ordered Ga0.875Al0.125Sb (No. 216), Sb_Ga, position 4a, x/a = 0, y/b = 0, z/c = 0 by r²SCAN+rVV10 with HSE06 band edges (remark: further charges may be stable) → no. of unpaired e⁻ (charge +2) 0.00, no. of unpaired e⁻ (charge +1) 1, no. of unpaired e⁻ (charge 0) 0.00
MnTaV2O8 (Cmmm) by r2SCAN → total magnetic moment per atom 0.50 μB/atom
rhombohedral Bi2Te3 (No. 166), (0001) surface, top layer Te, then Bi, from the bulk band edges by r²SCAN+rVV10 → E_vac − E_VBM 5.18 eV [lab value: Bi2Te3 (R-3m): ionisation energy = 5.3 eV (photoemission threshold)]
Rb7Au5O2 (Immm), (101) surface, ending in Au over 2 Rb by r2SCAN → average surface energy of the two slab faces 0.24 J/m^2, azimuthally averaged mean surface stress (tensile > 0) -0.1 N/m
CdCl3Rb (No. 62), Li_Cd by r²SCAN+rVV10 with HSE06 band edges → E_ZPL (electron capture, initial charge 0) 4.09 eV, Franck–Condon shift for electron capture at charge 0 1.79 eV, average vibrational quantum for electron capture by a centre of charge 0 29 meV, lower bound on the Huang–Rhys factor S for electron capture in charge state 0 61.7, classical ΔE_b for nonradiative electron capture at charge 0 0.73 eV, peak photon energy emitted if electron capture by the 0 charge state is radiative 2.30 eV
Ge2LaRh (No. 63), (131) surface, top layer Rh, then Ge by r2SCAN → E_surf 1.06 J/m^2
LaTixGa1−xO3 (x = 0.875) (No. 62), randomly mixed alloy by r²SCAN+U → E_f -3.51 eV per atom
CuF11NaZr2 (No. 2), (010) surface, top layer F, then NaF and F and, on the other side, top layer F, then F by r2SCAN → average surface energy of the two slab faces 0.43 J/m^2, azimuthally averaged mean surface stress (tensile > 0) 0.1 N/m